At the PBE level, Pt<sub>2</sub>B<sub>2</sub>N (I4/mmm) shows a formation energy of -0.29 eV per atom. At the the learned potential PET-MAD, at its own relaxed structure and not DFT's level, CsRh<sub>4</sub>AlSi<sub>2</sub> (P4/mmm) shows a volume in a learned potential, at its own relaxed structure of 21.00 Å³ per atom, a formation energy in a learned potential, at its own relaxed structures of -0.535 eV per atom and an energy above rivals in a learned potential, at its own relaxed structures of 289 meV per atom.